{"compound": "Cu substitutional for W at the C11b WSi2 (211) twin boundary", "system": "substituting on the most open W site, one solute atom per 0.85 nm²", "method": "r²SCAN", "remark": "not checked against measurements", "segregation energy relative to a substitutional site in bulk WSi2 (negative = favorable segregation) [eV]": -0.61}